First-principles data

C2FNO [P-1]
functional: HSE06+D3
density: 1.537 g/cm³
mean distance to the nearest neighbour: 1.198 Å
lattice constant a: 4.204 Å
lattice constant b: 5.885 Å
lattice constant c: 6.783 Å
mean distance from the F site to its first shell of neighbours: 1.322 Å

LaCu2Sn3 [P6/mmm, #191]
functional: DFT-r2SCAN
volume: 22.6 Å³ per atom